extra Sc atom in organosilicate glass (SiCOH) with one methyl group to each Si, charge +2 e, most stable site in each amorphous cell, cell-averaged
functional: r2SCAN meta-GGA
remark: this method missed its lab check; the glass is a bond-switching model
nearest-neighbor distance of Sc: 2.21 Å